Simulation summary

At the WC level, a neutral Hf vacancy in a sheet of HfSSe (36-atom cell, from the pure elements) (remark: doubtful: it includes the strain energy of another functional's geometry) shows a defect formation energy of 7.48 eV. At the hybrid DFT (HSE06) level, a neutral O interstitial in BaSr2Ti3O9 (space group P4/mmm) (30-atom cell) shows a calculated widest gap near the Fermi level of 3.151 eV and a calculated gap between filled and empty levels of 3.151 eV. At the DFT (PBEsol) level, ordered Mg$_{0.5}$Zn$_{0.5}$O(10$\bar{1}$0) surface (space group R$\bar{3}$m) (4.3 Å film) shows a surface energy of 1.98 J/m2. According to DFT (PBE), Mn$_9$Cu$_3$C$_2$N (space group P$\bar{3}$m1) has a net moment of 1.27 μB/atom. According to optB86b-vdW, the (11-20) surface of TlAlPAs (space group P3m1) (6.2 Å film) has an ionization energy of 5.33 eV. At the optB86b-vdW level, an atomically thin sheet of HfNbSe$_4$ (space group P2/m) (2 layers) shows a density of states within about 0.2 eV of the Fermi level of 0.435 states/eV per atom. At the AM05 level, CoPt(001) surface (space group Pmma) (4.6 Å film) shows a net moment of 1.27 μB/atom. At the RPBE level, a neutral Ga vacancy (next to 6 Ga and 6 Ge) in Ga3Ge2 (space group R-3m) (35-atom cell, Ga-rich) (remark: doubtful: it includes the strain energy of another functional's geometry) shows a defect formation energy of -0.15 eV. According to DFT-LDA, Ta2O5 (space group Pmmn) (remark: doubtful: it includes the strain energy of another functional's geometry) has an energy of formation of -3.14 eV/atom. Experimentally, Ta2O5 (β) has a formation enthalpy of -489 kcal/mol, or -3.029 eV/atom (powder, 298.15 K, combustion bomb calorimetry). According to DFT (r2SCAN), the point defect V$_\text{Mg}^{0}$ (site 2 of 2) in ordered Mg$_{0.5}$Cd$_{0.25}$Hg$_{0.25}$Te (space group Pm) (32-atom cell, from the pure elements) has a defect formation energy of 4.10 eV. According to DFT (PBE), the point defect Cu$_\text{Au}$ (next to 9 Au and 3 Sn) in zeta′-Au$_5$Sn (5% Cu) (remark: doubtful) has a density of states within about 0.4 eV of the Fermi level of 0.268 states/eV per atom. At the DFT (PBE) level, MnVO$_4$ (space group Pmn2$_1$) shows a calculated band gap of 0.00 eV. According to DFT (PBEsol), Mg$_6$SeTe$_5$(10$\bar{1}$0) surface (space group P$\bar{3}$m1) (10.7 Å film) has an electron affinity of 4.72 eV. According to DFT (PBEsol), zinc silicon nitride(11$\bar{2}$0) surface (space group R3m) (9.2 Å film) has a surface energy of 1.19 J/m2. According to rev-vdW-DF2, iron phosphorus trisulfide (space group C2/m) has an energy of formation of -0.34 eV/atom. According to r2SCAN+SOC, an atomically thin sheet of AgCdSb$_3$ (space group I4mm) (1 layer) (remark: doubtful) has a work function of 4.86 eV. At the DFT (PBE) level, omega-phase titanium(11$\bar{2}$0) surface (9.1 Å film) shows a work function of 4.34 eV. Experiment gives Ti (P63/mmc) a work function of 4.1 eV (approximate value, photoelectric threshold). At the PBE+D3(BJ) level, a sheet of WMoSe4 (space group Pmmn) (2 layers) shows an ionization energy of 5.00 eV. According to PBE+D3, PbCdTe$_2$ (space group R3m) has a hole mass (harmonic mean over directions) of 0.390 m_e. At the DFT (PBE) level, Mg$_2$AsI (space group R3m) shows a volume of 33.1 Å³/atom. According to DFT (r2SCAN), the point defect Sb$_\text{Ge}$ in B20 rhodium germanide (space group P2$_1$3) (1 in 16) has a density of states within about 0.4 eV of the Fermi level of 0.257 states/eV per atom. According to HSE06@PBE, a neutral S vacancy in WMoSSe3 (space group P3m1) (24-atom cell) (remark: doubtful: the step to a band edge, which was taken from another method's bands, may not hold here) has a calculated widest gap near the Fermi level of 0.924 eV and a calculated gap between filled and empty levels of 0.924 eV. At the DFT-LDA level, the point defect I$_\text{Se}$ in Sn$_3$S$_4$Se$_2$ (space group P$\bar{3}$m1) (25% I) shows a calculated gap between filled and empty levels of 0.000 eV. At the r2SCAN+D3(BJ)-ATM level, ScIn$_2$Cu$_3$O$_6$(010) surface (space group C2/m) (9.8 Å film) shows an ionization energy of 4.36 eV. At the r2SCAN+rVV10 level, the point defect Ru$_\text{Ta}^{0}$ in ordered TiTa$_{0.5}$Nb$_{0.5}$Ru$_2$ (space group R$\bar{3}$m) (32-atom cell) shows a density of states within about 0.4 eV of the Fermi level of 0.722 states/eV per atom. At the PET-OMAD-S (machine-learned potential) level, a neutral Ba-on-In antisite in BaIn2SiGe (space group I4mm) (25-atom cell, from the pure elements) (remark: doubtful: it relaxed to a cell whose proportions differ from the given one's by over 8%) shows a defect formation energy of 0.01 eV. According to DFT (PBE), zincblende indium nitride has a bulk modulus of 121 GPa. In the lab, InN (wurtzite, P63mc) shows a bulk modulus of 139 GPa (X-ray). At the optB88-vdW level, the point defect Cu$_\text{Si}$ (next to 3 Ni and 6 Pd) in PdNiSi (space group P31m) (1 in 9) shows a density of states within about 0.4 eV of the Fermi level of 0.362 states/eV per atom. At the MACE-MPA-0 (machine-learned potential) level, Sr2HfTiO6 (space group I4/m) shows a lowest optical phonon at the zone centre (negative if imaginary) of -39.76 cm⁻¹. According to DFT (PBEsol), the point defect Cd$_\text{i}^{0}$ in hexagonal cadmium telluride (36-atom cell, Cd-rich) has a defect formation energy of 1.34 eV. At the bond-order (force field) level, the (100) surface of Cd4ZnTe5 (space group Imm2) (9.2 Å film) shows a surface energy of 0.60 J/m2. At the DFT (PBE) level, the point defect V$_\text{Ti}^{0}$ (site 1 of 3) in Ti$_3$NbCN$_3$ (space group R3m) (32-atom cell) shows a density of states within about 0.4 eV of the Fermi level of 0.368 states/eV per atom.